Calculated properties

In-N hydrolysis step in acidic wet etching of InN (modeled by the In(NH2)2(NH3)-NHIn(NH2)2(NH3) cluster) with aqueous H3O⁺, 3 further explicit waters, etchant at 1 mol/L, hydrolysis by LC-ωPBE-D3(BJ)/SMD//B3LYP-D4 (remark: this method missed its lab check; includes the metal's uptake of water; the metal may hold too few waters; forms with a further bridge, which can be much lower, were left out) => free energy of the pre-reaction complex with respect to the isolated reactants at 25 °C -353.7 kJ mol⁻¹, activation free energy ΔG‡ for breaking the In-N bond at 25 °C (referenced to infinitely separated reactants) -274.6 kJ mol⁻¹, Gibbs energy ΔG of the post-reactive complex relative to the reactants at infinite separation (25 °C) -312.5 kJ mol⁻¹
peroxyacetic acid/HF oxidation of the Si-Si bond in the silicon cluster model SiH2(OH)-SiH3, in water, 3 further explicit waters, etchant at 1 mol/L, its parts already together, multistep oxidation by LC-ωPBE-D3(BJ)/SMD//B3LYP-D4 (remark: this method missed its lab check) => free energy of the pre-reaction complex with respect to the isolated reactants at 25 °C 21.9 kJ mol⁻¹, free energy of TS1 (Si–O formation with H transfer) relative to the isolated reactants at 25 °C 70.4 kJ mol⁻¹, Gibbs free energy of the intermediate (adduct) relative to the separated reactants at 25 °C 70.2 kJ mol⁻¹, relative Gibbs energy of TS2 at 25 °C (forming Si–O, breaking Si–Si and O–O, 3 H transfers, separated reactants = 0) 98.9 kJ mol⁻¹, Gibbs energy ΔG of the post-reactive complex relative to the reactants at infinite separation (25 °C) -515.7 kJ mol⁻¹
aqueous cleavage of the Si-B bond of SiF3-BH3⁻ (a cluster model of boron-doped silicon) by F⁻, 3 further explicit waters, etchant at 1 mol/L, associative path by r2SCAN-D4/SMD//B3LYP-D4 (remark: this method missed its lab check; continuum solvation is poor at so high a charge) => free energy of the pre-reaction complex with respect to the isolated reactants at 25 °C 38.1 kJ mol⁻¹, free energy of TS1 (Si–O formation with H transfer) relative to the isolated reactants at 25 °C 91.1 kJ mol⁻¹, ΔG for forming the first intermediate, an adduct, from the separate reactants at 25 °C 84.5 kJ mol⁻¹, Gibbs free energy of the second transition state (H transfer) relative to the separated reactants at 25 °C 117.4 kJ mol⁻¹, relative Gibbs energy of the adduct INT2 (25 °C, separated reactants as zero) 9.7 kJ mol⁻¹, Gibbs energy of the third transition state relative to the separated reactants (Si-F forms and Si-B breaks, 25 °C) 56.5 kJ/mol
ClO⁻-mediated Si–H bond oxidation of the Si model cluster Si(SiH3)F2–H in water, 3 further explicit waters, etchant at 1 mol/L, multistep oxidation by PBE0-D3(BJ)/SMD//B3LYP-D4 (remark: this method missed its lab check) => free energy of the pre-reaction complex with respect to the isolated reactants at 25 °C 31.7 kJ mol⁻¹, Gibbs free energy of the intermediate (adduct) relative to the separated reactants at 25 °C -13.3 kJ mol⁻¹, relative Gibbs free energy of transition state 2 vs. separated reactants, H–O bond forming, Si–H and O–Cl bonds breaking, at 25 °C 23.7 kJ mol⁻¹, Gibbs energy ΔG of the post-reactive complex relative to the reactants at infinite separation (25 °C) -412.2 kJ mol⁻¹
the aqueous cleavage of the Ge-O bond of Ge(GeH3)(OH)2-OGeH3 (a cluster model of germanium's native oxide) by acid hydrolysis with H3O⁺, 3 further explicit waters, etchant at 1 mol/L, associative path by ωB97M-V/SMD//B3LYP-D4 (remark: this method missed its lab check; probably too high, as the hydronium must stay beside the bond) => free energy of the pre-reaction complex with respect to the isolated reactants at 25 °C 17.3 kJ mol⁻¹, free energy of TS1 (Ge–O formation with H transfer) relative to the isolated reactants at 25 °C 37.6 kJ mol⁻¹, Gibbs free energy of the intermediate (adduct) relative to the separated reactants at 25 °C 36.1 kJ mol⁻¹, Gibbs energy of the Ge–O cleavage/H-transfer transition state TS2 at 25 °C relative to the reactants at infinite separation 41.6 kJ mol⁻¹, Gibbs energy ΔG of the post-reactive complex relative to the reactants at infinite separation (25 °C) 34.8 kJ mol⁻¹
H2F3⁻ attack on cluster-modeled low-k organosilicate (Si(OSiH3)(CH3)2-OSiH3) in water with Si-O bond rupture, 3 further explicit waters, etchant at 1 mol/L, associative path by r2SCAN-D4/SMD//B3LYP-D4 (remark: this method missed its lab check) => free energy of the pre-reaction complex with respect to the isolated reactants at 25 °C 30.2 kJ mol⁻¹, Gibbs energy change at 25 °C on going from the separated reactants to transition state 1 (Si-F formation accompanied by 2 H transfers) 72.4 kJ mol⁻¹, Gibbs free energy of the intermediate (adduct) relative to the separated reactants at 25 °C 63.0 kJ mol⁻¹, ΔG(isolated reactants → transition state 2) for cleavage of the Si–O bond at 25 °C 67.9 kJ mol⁻¹, Gibbs energy ΔG of the post-reactive complex relative to the reactants at infinite separation (25 °C) 25.4 kJ mol⁻¹
aqueous Ti(OH)F2-OTi(OH)3 + HF + H3O⁺ reaction (Ti–O cleavage, TiO2 cluster model), 3 further explicit waters, etchant at 1 mol/L, its parts already together, a path on which the metal first binds the new group by PBE0-D3(BJ)/SMD//B3LYP-D4 (remark: this method missed its lab check; includes the metal's uptake of water; the metal may hold too few waters; forms with a further bridge, which can be much lower, were left out) => free energy of the pre-reaction complex with respect to the isolated reactants at 25 °C -23.1 kJ mol⁻¹, free energy of TS1 (Ti–F formation with H transfer) relative to the isolated reactants at 25 °C -4.6 kJ mol⁻¹, ΔG(INT1) at 25 °C relative to separated reactants (scissile bond intact, incoming non-water ligand coordinated to the metal) -59.6 kJ mol⁻¹, G(TS2, 2 H transfers) − G(separated reactants) at 25 °C -24.8 kJ mol⁻¹, Gibbs energy of the 2nd intermediate with respect to the infinitely separated reactants at 25 °C (bond retained, new group other than water coordinated to the metal) -37.9 kJ mol⁻¹, ΔG(separated reactants → Ti-O cleavage TS3) at 25 °C -6.0 kJ mol⁻¹
the aqueous cleavage of the Si-O bond of Si(OH)3-OPO(OH)2 (a cluster model of phosphosilicate glass) by two HF, 3 further explicit waters, etchant at 1 mol/L, its parts already together, associative path by r2SCAN-D4/SMD//B3LYP-D4 (remark: this method missed its lab check) => free energy of the pre-reaction complex with respect to the isolated reactants at 25 °C -12.6 kJ mol⁻¹, free energy of TS1 (Si–F formation with H transfer) relative to the isolated reactants at 25 °C 15.8 kJ mol⁻¹, Gibbs free energy of the intermediate (adduct) relative to the separated reactants at 25 °C -25.6 kJ mol⁻¹, ΔG(isolated reactants → transition state 2) for cleavage of the Si–O bond at 25 °C -5.5 kJ mol⁻¹, Gibbs energy ΔG of the post-reactive complex relative to the reactants at infinite separation (25 °C) -46.1 kJ mol⁻¹
Si–N bond cleavage in SiF3-NHSi(CH3)3 (a cluster model of SiCN) by F⁻ in aqueous solution, 3 further explicit waters, etchant at 1 mol/L, associative path by ωB97M-V/C-PCM//B3LYP-D4 (remark: this method missed its lab check) => free energy of the pre-reaction complex with respect to the isolated reactants at 25 °C 32.7 kJ mol⁻¹, ΔG‡(TS1) vs. separated reactants (Si–F formation, 25 °C) 30.7 kJ mol⁻¹, ΔG for forming the first intermediate, an adduct, from the separate reactants at 25 °C -20.2 kJ mol⁻¹, free energy of the second transition state (formation of the Si–O bond) relative to the isolated reactants at 25 °C 16.9 kJ mol⁻¹, relative Gibbs energy of the adduct INT2 (25 °C, separated reactants as zero) 15.1 kJ mol⁻¹, ΔG(separated reactants → TS3) at 25 °C with 2 H transfers in TS3 26.0 kJ mol⁻¹
H2F3⁻ attack on the Si-O bond of Si(OH)2-O in the Si(OH)2O(SiH2O)4 ring, a cluster model of SiO2, in water, 3 further explicit waters, etchant at 1 mol/L, associative path by ωB97M-V/SMD//B3LYP-D4 (remark: this method missed its lab check) => free energy of the pre-reaction complex with respect to the isolated reactants at 25 °C 6.3 kJ mol⁻¹, free energy of TS1 (Si–F formation with H transfer) relative to the isolated reactants at 25 °C 35.8 kJ mol⁻¹, Gibbs free energy of the intermediate (adduct) relative to the separated reactants at 25 °C 20.9 kJ mol⁻¹, free energy at 25 °C of the transition state TS2 for Si–O cleavage with 2-fold H transfer relative to the reactants at infinite separation 36.4 kJ mol⁻¹, Gibbs energy ΔG of the post-reactive complex relative to the reactants at infinite separation (25 °C) -1.1 kJ mol⁻¹
Si–Ge bond cleavage in SiH(GeH3)2-GeH3 (SiGe cluster model) by OH⁻ and N(CH3)4⁺ in aqueous solution, 3 further explicit waters, etchant at 1 mol/L, its parts already together, associative path by LC-ωPBE-D3(BJ)/SMD//B3LYP-D4 (remark: this method missed its lab check) => free energy of the pre-reaction complex with respect to the isolated reactants at 25 °C 23.9 kJ mol⁻¹, ΔG‡(TS1) vs. separated reactants (Si–O formation, 25 °C) 53.1 kJ mol⁻¹, ΔG for forming the first intermediate, an adduct, from the separate reactants at 25 °C 37.6 kJ mol⁻¹, ΔG(separated reactants → Int2) at 25 °C, with the bond cleaved and a new substituent on the central atom 31.4 kJ mol⁻¹, Gibbs energy ΔG of transition state 3 (hydrogen transfer step) with respect to infinitely separated reactants at 25 °C 37.5 kJ mol⁻¹, Gibbs energy ΔG of the post-reactive complex relative to the reactants at infinite separation (25 °C) -39.7 kJ mol⁻¹
Si–N bond cleavage by F⁻ in the silicon nitride cluster model SiF3-N(SiH3)2 in aqueous solution, 1 further explicit water, etchant at 1 mol/L, associative path by ωB97M-V/C-PCM//B3LYP-D4 (remark: this method missed its lab check; with so few waters the separated reactants lie too high, so the etchant seems too reactive) => free energy of the pre-reaction complex with respect to the isolated reactants at 25 °C 33.1 kJ mol⁻¹, ΔG for forming the first intermediate, an adduct, from the separate reactants at 25 °C -77.7 kJ mol⁻¹, free energy of the second transition state (formation of the Si–O bond) relative to the isolated reactants at 25 °C -51.3 kJ mol⁻¹, relative Gibbs energy of the adduct INT2 (25 °C, separated reactants as zero) -51.6 kJ mol⁻¹, Gibbs energy ΔG of transition state 3 (hydrogen transfer step) with respect to infinitely separated reactants at 25 °C -7.6 kJ mol⁻¹, G_rel of the 3rd intermediate (adduct, T = 25 °C, zero at isolated reactants) -66.1 kJ mol⁻¹